DFT results

| formula | space group | functional | ΔEf [eV per atom] |
|---|---|---|---|
| As₂TeSe₂ | P2₁/c, #14 | r2SCAN+rVV10 | -0.08 |
| Fe₂Co₃Ge | P3̄m1, #164 | r2SCAN meta-GGA | -0.21 |